Computed values

formula & symmetry & case & functional & remark & result \\
\hline
Zr₃CAs & Cmcm, orthorhombic & - & HSE06 & - & N(E) within ~0.2 eV of EF 0.331 states/eV per atom \\
(101) MgZrAg surface & P4/nmm, tetragonal & 12.6 Å film & HSE06 & - & N(E) within ~0.2 eV of EF 0.422 states/eV per atom \\
MgNi4P2 & R-3m & (11-20) surface, 9.4 Å film & r²SCAN+rVV10 & - & N(E) within ~0.2 eV of EF 0.602 states/eV per atom \\
Ca₄Pd₂N & I4/mmm, tetragonal & - & vdW-DF2 & - & N(E) within ~0.2 eV of EF 0.516 states/eV per atom \\
(100) CaMg₅Ag₂ surface & Immm, orthorhombic & 5.4 Å film & PBEsol & doubtful & N(E) within ~0.2 eV of EF 0.497 states/eV per atom \\
CoCu6 & R-3m & (0001) surface, 14.4 Å film & BEEF-vdW & - & N(E) within ~0.2 eV of EF 0.467 states/eV per atom; degree of spin polarisation around EF -32.52 %; largest on-site spin moment 1.602 Bohr magnetons \\
(001) HgCd₂ surface & I4/mmm, tetragonal & 8.7 Å film & LDA & doubtful & N(E) within ~0.2 eV of EF 0.320 states/eV per atom \\
YRhPdZn & F-43m & (110) surface, 9.1 Å film & r²SCAN+D3(BJ)-ATM & doubtful & N(E) within ~0.2 eV of EF 0.452 states/eV per atom \\
CaZn2Si2 & I4/mmm & - & HSE06 & - & N(E) within ~0.2 eV of EF 0.160 states/eV per atom \\
Mg₂Sc₂Ag₃ & R-3m, rhombohedral & - & BLYP & - & N(E) within ~0.2 eV of EF 0.571 states/eV per atom \\
Sc₃AuAl₂ & P4/mmm, tetragonal & - & PBEsol & - & N(E) within ~0.2 eV of EF 0.745 states/eV per atom; Voigt–Reuss–Hill shear modulus 41.55 GPa; VRH Young's modulus 108.2 GPa; second-order elastic constant C11 116.9 GPa; second-order elastic constant C12 84.80 GPa; second-order elastic constant C13 75.42 GPa \\
(110) Au₅AgZn₄ surface & P4/mmm, tetragonal & 8.6 Å film & r²SCAN+SOC & - & N(E) within ~0.2 eV of EF 0.284 states/eV per atom \\
HfTa₆Mo₂ & C2/m, monoclinic & - & rev-vdW-DF2 & - & N(E) within ~0.2 eV of EF 1.003 states/eV per atom \\
Au₂SnSb & R3m, rhombohedral & - & r²SCAN & - & N(E) within ~0.2 eV of EF 0.434 states/eV per atom; Fermi velocity averaged over the Fermi surface 9.830 10⁵ m/s \\
(101) V₅Cr₄Zn surface & P4/mmm, tetragonal & 8.6 Å film & PBEsol & - & N(E) within ~0.2 eV of EF 1.158 states/eV per atom \\
Y₄Au₅In & P4/mmm, tetragonal & - & HSE06 & - & N(E) within ~0.2 eV of EF 0.484 states/eV per atom \\